Computed values

With BLYP, we obtain for Cd substituting for Ni in Ba3NiO4 (R-3c) (1 in 4) a total spin moment per cell of 6 μ_B and a maximum site-projected spin moment of 1.262 μ_B.
With r²SCAN, we obtain for an yttrium substitutional on tungsten in D019 WIr₃ (substitution level 1/6) a mean density of states in a window of roughly ±0.4 eV centred on EF of 0.455 states/eV per atom.